DFT results

TlTbSe2 [R-3m], (0001) surface, ending in half a plane of Tl over Se, from the bulk band edges by r²SCAN+rVV10 (remark: 4f levels left out) → valence band maximum below the vacuum level 3.73 eV
Zn2GeSiP4 [#82], substitutional O on the P site by r²SCAN with HSE06 band edges → ZPL position for hole capture by a center of charge -1 0.99 eV, Franck–Condon shift for hole capture at charge -1 0.38 eV, average vibrational quantum for hole capture by a center of charge -1 29 meV, HR factor S, lower limit (h⁺ capture, charge state -1) 13.0, classical energy barrier for hole capture by multiphonon emission at charge -1 0.24 eV, E_em (radiative h⁺ capture, initial charge -1) 0.61 eV
sodium dipotassium citrate (C6H5K2NaO7) [#2], H-site vacancy, on the 2i (0.28, 0.7, 0.89) site by r²SCAN+rVV10 with HSE06 band edges (remark: further charges may be stable) → (+/0) level relative to the valence band maximum 2.66 eV, donor ionization energy (+/0) 3.58 eV, acceptor ionization energy (0/-) 3.41 eV, (0/-) level's depth below the conduction band minimum 2.83 eV
palladium silicide (Pd2Si) [#62], (001) surface, Pd termination above Si by r2SCAN meta-GGA → work function 4.54 eV [measured: Pd2Si (P-62m): work function = 5.1 eV (approximate mid-value of reported values)]
Ba2Ir0.733Sn0.267O4 [#139], chemically disordered alloy by r2SCAN meta-GGA → cell volume per atom 15.7 Å³ per atom
Ag2InGaSe4 [#82], (110) surface, Se termination above AgIn, from the bulk band edges by HSE06 hybrid DFT → conduction band minimum below the vacuum level 4.80 eV
KLiSnTe2 [#12] by r²SCAN+rVV10 → cell volume per atom 33.2 Å³ per atom
ordered In0.125Ga0.875Sb [#216], (110) surface, InGa3Sb4 termination above Ga4Sb4, from the bulk band edges by r²SCAN+rVV10 → valence band maximum below the vacuum level 4.63 eV
CuAl0.5Ga0.5S2 [#122], chemically disordered alloy by r2SCAN meta-GGA → cell volume per atom 18.5 Å³ per atom
K2ZnSb(SH)S3 [#2], substitutional Br on the S site, on the 2i (0.01, 0.8, 0.29) site by HSE06 hybrid DFT → (+/0) level relative to the valence band maximum 2.09 eV, donor ionization energy (+/0) 1.60 eV, acceptor ionization energy (0/-) 2.33 eV, (0/-) level's depth below the conduction band minimum 1.36 eV
La2PtO2 [#139], (101) surface, La termination above O by r2SCAN meta-GGA → occupied surface-state energy relative to the VBM 0.11 eV, energy of the lowest unoccupied surface state below the CBM 0.31 eV, tensile surface stress τ averaged over in-plane directions 0.6 N/m
LaPd2In [#194], (0001) surface, La termination above Pd and, on the other side, Pd termination above In by r2SCAN meta-GGA → surface energy averaged over both terminations 1.09 J m-2, directionally averaged mean tensile surface stress f 0.5 N/m